Simulation summary

| Formula | Space group | Theory | Volume [Å3/atom] |
|---|---|---|---|
| Sc<sub>2</sub>CSe | P6<sub>3</sub>/mmc | r2SCAN | 16.4 |